PBEsol (partly with r2SCAN force constants) + T-matrix and Boltzmann transport gives a bismuth-on-aluminum substitution in α-Al2O3 (space group R-3c, rhombohedral) (uncharged defects at 1E20/cm3, mean over crystal directions) (remark: the same calculation in r2SCAN missed its lab check; may not be converged in the phonon mesh) a lattice thermal conductivity at 200 K of 33.3 W/(m K), a lattice thermal conductivity at 400 K of 17.9 W/(m K) and a lattice thermal conductivity at 600 K of 12.7 W/(m K).
r2SCAN + T-matrix and Boltzmann transport predicts that a Li_i center in periclase (magnesium monoxide) (N_defect = 1e20 cm^-3, charge state +1, free-carrier scattering omitted) (remark: this method missed its lab check on dopants that give free carriers; the defect's scattering is probably a little low) has a lattice thermal conductivity at 200 K of 64.5 W/(m K), a lattice thermal conductivity at 400 K of 32.4 W/(m K) and a lattice thermal conductivity at 600 K of 21.3 W/(m K).
r2SCAN + T-matrix and Boltzmann transport predicts that a Hg_Ga center in wurtzite gallium mononitride (direction-averaged, q = -1, n_def = 1e20 cm⁻³, carrier-phonon scattering not included) (remark: this method missed its lab check on dopants that give free carriers; the defect's scattering is probably a little low) has a lattice thermal conductivity at 200 K of 121 W/(m K), a lattice thermal conductivity at 400 K of 76.0 W/(m K) and a lattice thermal conductivity at 600 K of 57.2 W/(m K).
HSE06 (partly with r2SCAN force constants) + T-matrix and Boltzmann transport gives a Ca_Si center in β-trisilicon tetranitride (direction-averaged, q = -2, n_def = 1e20 cm⁻³, carrier-phonon scattering not included) (remark: the same calculation in r2SCAN missed its lab check on dopants that give free carriers; the defect's scattering is probably a little low; this method makes the pure crystal's conductivity far too high) a lattice thermal conductivity at 200 K of 72.5 W/(m K), a lattice thermal conductivity at 400 K of 47.6 W/(m K) and a lattice thermal conductivity at 600 K of 36.8 W/(m K).
PBEsol (partly with r2SCAN force constants) + T-matrix and Boltzmann transport gives a Ni_Sn center in tetragonal rutile tin(IV) oxide (uncharged defects at 1E20/cm3, mean over crystal directions) (remark: the same calculation in r2SCAN missed its lab check) a lattice thermal conductivity at 200 K of 48.0 W/(m K), a lattice thermal conductivity at 400 K of 23.3 W/(m K) and a lattice thermal conductivity at 600 K of 15.3 W/(m K).
r2SCAN + T-matrix and Boltzmann transport gives a Zr_B center in c-boron nitride (N_defect = 1e20 cm^-3, charge state +1, free-carrier scattering omitted) (remark: this method missed its lab check on dopants that give free carriers; the defect's scattering is probably a little low) a lattice thermal conductivity at 200 K of 326 W/(m K), a lattice thermal conductivity at 400 K of 257 W/(m K) and a lattice thermal conductivity at 600 K of 229 W/(m K).
HSE06 (partly with r2SCAN force constants) + T-matrix and Boltzmann transport gives Ir on Si's site in 4H-SiC (space group P63mc) (4H polytype, hexagonal (h) Si site, charge +1, no free-carrier scattering, 1e20 defects/cm³, averaged over directions) (remark: the same calculation in r2SCAN missed its lab check on dopants that give free carriers; the defect's scattering is probably a little low; from a small supercell, whose images affect the defect strongly) a lattice thermal conductivity at 200 K of 191 W/(m K), a lattice thermal conductivity at 400 K of 118 W/(m K) and a lattice thermal conductivity at 600 K of 87.5 W/(m K).
PBEsol (partly with r2SCAN force constants) + T-matrix and Boltzmann transport gives As on Ga's site in alpha-Ga2O3 (space group R-3c) (neutral, 1e20 defects/cm³, averaged over directions) (remark: the same calculation in r2SCAN missed its lab check; may not be converged in the phonon mesh) a lattice thermal conductivity at 200 K of 23.0 W/(m K), a lattice thermal conductivity at 400 K of 10.3 W/(m K) and a lattice thermal conductivity at 600 K of 6.82 W/(m K).
r2SCAN + T-matrix and Boltzmann transport predicts that a Ge_Zn center in IGZO (space group R3m) (ordered host, defect charge +2, defect density 1E20/cm³, carrier scattering of phonons omitted, direction-averaged) (remark: this method missed its lab check on dopants that give free carriers; the defect's scattering is probably a little low; the real, disordered material conducts heat much less well) has a lattice thermal conductivity at 200 K of 33.8 W/(m K), a lattice thermal conductivity at 400 K of 15.2 W/(m K) and a lattice thermal conductivity at 600 K of 9.93 W/(m K).
HSE06 (partly with r2SCAN force constants) + T-matrix and Boltzmann transport predicts that a C_Al center in wurtzite aluminium nitride (space group P63mc) (1E20 defects/cm3 of charge -1, C relaxes away from the ideal site, no phonon scattering by carriers, direction-averaged) (remark: the same calculation in r2SCAN missed its lab check on dopants that give free carriers; the defect's scattering is probably a little low) has a lattice thermal conductivity at 200 K of 281 W/(m K), a lattice thermal conductivity at 400 K of 132 W/(m K) and a lattice thermal conductivity at 600 K of 90.6 W/(m K).
r2SCAN + T-matrix and Boltzmann transport predicts that a Ta_Al center in cubic aluminium arsenide (neutral defect with 2 unpaired electrons, concentration 1 × 10²⁰ cm⁻³) (remark: this method missed its lab check; leaves out scattering by the defect's spin or reorientation) has a lattice thermal conductivity at 200 K of 40.6 W/(m K), a lattice thermal conductivity at 400 K of 25.2 W/(m K) and a lattice thermal conductivity at 600 K of 18.6 W/(m K).
HSE06 (partly with r2SCAN force constants) + T-matrix and Boltzmann transport gives V_Ga in 3C-gallium monophosphide (N_defect = 1e20 cm^-3, charge state -3, free-carrier scattering omitted) (remark: the same calculation in r2SCAN missed its lab check on dopants that give free carriers; the defect's scattering is probably a little low; the change in the bonds probably reaches beyond the atoms calculated; from a small supercell, whose images affect the defect strongly; a lower structure may have been missed; this charge state may not be the stable one) a lattice thermal conductivity at 200 K of 44.8 W/(m K), a lattice thermal conductivity at 400 K of 26.8 W/(m K) and a lattice thermal conductivity at 600 K of 20.2 W/(m K).
HSE06 (partly with r2SCAN force constants) + T-matrix and Boltzmann transport gives an O_P center in zinc-blende indium monophosphide (space group F-43m) (N_defect = 1e20 cm^-3, charge state +1, free-carrier scattering omitted) (remark: the same calculation in r2SCAN missed its lab check on dopants that give free carriers; the defect's scattering is probably a little low; the change in the bonds probably reaches beyond the atoms calculated) a lattice thermal conductivity at 200 K of 66.6 W/(m K), a lattice thermal conductivity at 400 K of 34.1 W/(m K) and a lattice thermal conductivity at 600 K of 22.1 W/(m K).
r2SCAN + T-matrix and Boltzmann transport gives an Er_Si center in diamond cubic elemental silicon (space group Fd-3m) (1E20 defects/cm3 of charge +1, Er relaxes away from the ideal site, phonon scattering by carriers not included) (remark: this method missed its lab check on dopants that give free carriers; rough, as its electronic state depends on the k-points; sensitive to a small gap between the defect's levels) a lattice thermal conductivity at 200 K of 57.3 W/(m K), a lattice thermal conductivity at 400 K of 37.6 W/(m K) and a lattice thermal conductivity at 600 K of 29.2 W/(m K).
PBEsol (partly with r2SCAN force constants) + T-matrix and Boltzmann transport predicts that an Al_i center in cubic gallium monoarsenide (N_defect = 1e20 cm^-3, charge state +1, free-carrier scattering omitted) (remark: the same calculation in r2SCAN missed its lab check on dopants that give free carriers; the defect's scattering is probably a little low) has a lattice thermal conductivity at 200 K of 29.6 W/(m K), a lattice thermal conductivity at 400 K of 16.5 W/(m K) and a lattice thermal conductivity at 600 K of 11.5 W/(m K).
PBEsol (partly with r2SCAN force constants) + T-matrix and Boltzmann transport gives Sb on P's site in zinc-blende BP (space group F-43m) (neutral, 1e20 defects/cm³) (remark: the same calculation in r2SCAN missed its lab check) a lattice thermal conductivity at 200 K of 229 W/(m K), a lattice thermal conductivity at 400 K of 118 W/(m K) and a lattice thermal conductivity at 600 K of 84.9 W/(m K).
HSE06 (partly with r2SCAN force constants) + T-matrix and Boltzmann transport predicts that a Cl_C center in diamond (carbon) (charge state -1, 2 unpaired electrons, free-carrier scattering neglected, defect concentration 1 × 10²⁰ cm⁻³) (remark: the same calculation in r2SCAN missed its lab check on dopants that give free carriers; leaves out scattering by the defect's spin or reorientation; from a small supercell, whose images affect the defect strongly) has a lattice thermal conductivity at 200 K of 1310 W/(m K), a lattice thermal conductivity at 400 K of 502 W/(m K) and a lattice thermal conductivity at 600 K of 414 W/(m K).
r2SCAN + T-matrix and Boltzmann transport gives a Na_i center in cubic boron monoarsenide (space group F-43m) (N_defect = 1e20 cm^-3, charge state +1, free-carrier scattering omitted) (remark: this method missed its lab check on dopants that give free carriers) a lattice thermal conductivity at 200 K of 250 W/(m K), a lattice thermal conductivity at 400 K of 142 W/(m K) and a lattice thermal conductivity at 600 K of 109 W/(m K).
r2SCAN + T-matrix and Boltzmann transport gives Pd on Ge's site in zinc-blende GeSi (space group F-43m) (ordered model, neutral, 1e20 defects/cm³) (remark: this method missed its lab check; rough, as its electronic state depends on the k-points; the real, disordered material conducts heat much less well; rough, as an atom is too loosely held to be harmonic) a lattice thermal conductivity at 200 K of 24.4 W/(m K), a lattice thermal conductivity at 400 K of 19.5 W/(m K) and a lattice thermal conductivity at 600 K of 16.5 W/(m K).
HSE06 (partly with r2SCAN force constants) + T-matrix and Boltzmann transport gives a Hf_Zn center in B4 zinc monoxide (direction-averaged, q = +2, n_def = 1e20 cm⁻³, carrier-phonon scattering not included) (remark: the same calculation in r2SCAN missed its lab check on dopants that give free carriers; the defect's scattering is probably a little low; the change in the bonds probably reaches beyond the atoms calculated) a lattice thermal conductivity at 200 K of 38.5 W/(m K), a lattice thermal conductivity at 400 K of 21.8 W/(m K) and a lattice thermal conductivity at 600 K of 15.1 W/(m K).
r2SCAN + T-matrix and Boltzmann transport predicts that a Si_Ge center in rutile germanium oxide (uncharged defects at 1E20/cm3, mean over crystal directions) (remark: this method missed its lab check) has a lattice thermal conductivity at 200 K of 85.0 W/(m K), a lattice thermal conductivity at 400 K of 35.0 W/(m K) and a lattice thermal conductivity at 600 K of 22.2 W/(m K).
r2SCAN + T-matrix and Boltzmann transport gives a Si_In center in zinc-blende indium monoarsenide (space group F-43m) (N_defect = 1e20 cm^-3, charge state +1, free-carrier scattering omitted) (remark: this method missed its lab check on dopants that give free carriers; the defect's scattering is probably a little low; the host's gap nearly or wholly closes in this functional) a lattice thermal conductivity at 200 K of 24.9 W/(m K), a lattice thermal conductivity at 400 K of 12.9 W/(m K) and a lattice thermal conductivity at 600 K of 8.35 W/(m K).
HSE06 (partly with r2SCAN force constants) + T-matrix and Boltzmann transport gives V_O in wurtzite beryllium monoxide (direction-averaged, q = +2, n_def = 1e20 cm⁻³, carrier-phonon scattering not included) (remark: the same calculation in r2SCAN missed its lab check on dopants that give free carriers; the defect's scattering is probably a little low; a lower structure may have been missed; this charge state may not be the stable one) a lattice thermal conductivity at 200 K of 251 W/(m K), a lattice thermal conductivity at 400 K of 134 W/(m K) and a lattice thermal conductivity at 600 K of 97.3 W/(m K).